Calculated properties

Task: estimate the r2SCAN+rVV10 result for the (0001) facet of Nb<sub>3</sub>TiS<sub>6</sub> (space group P6<sub>3</sub>/mcm, #193).
Answer: vacuum work function 3.20 eV

Task: estimate the r²SCAN result for the (010) facet of Ni<sub>31</sub>B<sub>30</sub> (space group C2/m, #12) (nonmagnetic calculation).
Answer: vacuum work function 4.43 eV

Task: estimate the r²SCAN result for the (111) facet of Ni<sub>21</sub>Mo<sub>2</sub>B<sub>6</sub> (space group Fm-3m, #225).
Answer: vacuum work function 5.05 eV

Task: estimate the r²SCAN result for the (311) facet of h-Al<sub>2</sub>Ti.
Answer: vacuum work function 4.47 eV

Q: What does r2SCAN+rVV10 give for the (001) surface of WTeSe (space group P21/m)?
A: The vacuum work function is 4.76 eV.

Task: estimate the r2SCAN+rVV10 result for the (001) facet of Cu<sub>2</sub>CsSb (space group C2/m, #12).
Answer: vacuum work function 2.39 eV

Q: What does r²SCAN give for the (11-20) facet of Cu<sub>8</sub>MgSc<sub>3</sub> (space group P3m1, #156)?
A: The vacuum work function is 4.11 eV.

Q: What does r²SCAN give for the (11-21) surface of SrPtSb (space group P-6m2)?
A: The vacuum work function is 3.68 eV.

Q: What does GGA-PBEsol give for the (110) facet of PtGe<sub>3</sub>O<sub>8</sub> (space group P-42<sub>1</sub>m, #113)?
A: The vacuum work function is 7.05 eV.

Q: What does r²SCAN give for the (201) facet of Au<sub>5</sub>Cu<sub>2</sub> (space group C2/c, #15)?
A: The vacuum work function is 5.08 eV.

Q: What does GGA-PBEsol give for the (112) surface of Ti2GaAl4Ge (space group C2/m)?
A: The vacuum work function is 4.24 eV.

Q: What does r2SCAN+rVV10 give for the (011) surface of Na2TaNbTe4 (space group Pmmn)?
A: The vacuum work function is 4.02 eV.

Task: estimate the rev-vdW-DF2 result for the (0001) facet of InTe<sub>2</sub> (space group P-3m1, #164).
Answer: vacuum work function 5.47 eV

Q: What does r²SCAN give for the (130) surface of HfTi2N3 (space group Immm)?
A: The vacuum work function is 2.43 eV.

Task: estimate the r²SCAN result for the (0001) facet of Mo<sub>6</sub>C<sub>5</sub> (space group P6<sub>3</sub>/mmc, #194).
Answer: vacuum work function 4.75 eV

Q: What does r²SCAN give for the (103) facet of Fe<sub>2</sub>YSi<sub>2</sub> (space group I4/mmm, #139)?
A: The vacuum work function is 3.90 eV.

Task: estimate the GGA-PBEsol result for the (100) facet of BiPt<sub>3</sub>Sb<sub>2</sub> (space group Cmcm, #63).
Answer: vacuum work function 4.55 eV

Q: What does r2SCAN+U+rVV10 give for the (001) surface of Cu23O12 (space group P222)?
A: The vacuum work function is 5.50 eV.

Q: What does r2SCAN+rVV10 give for the (30-32) surface of Ni6P2S (space group P-62m) (no spin)?
A: The vacuum work function is 5.01 eV.

Q: What does r2SCAN+rVV10 give for the (10-11) surface of Pd2CuAg (space group R-3m)?
A: The vacuum work function is 4.79 eV.

Q: What does r²SCAN give for the (001) facet of Os<sub>6</sub>Y<sub>2</sub>Ca<sub>2</sub>KSi<sub>6</sub> (space group I4/mmm, #139)?
A: The vacuum work function is 2.09 eV.

Q: What does r2SCAN+rVV10 give for the (210) facet of FeB-type lanthanum monosilicide?
A: The vacuum work function is 3.16 eV.

Task: estimate the r2SCAN+rVV10 result for the (010) surface of Ba2Pt (space group Pnma).
Answer: vacuum work function 2.37 eV

Task: estimate the r²SCAN result for the (001) facet of NiCu<sub>2</sub>SiTe<sub>4</sub> (space group I-42m, #121).
Answer: vacuum work function 4.88 eV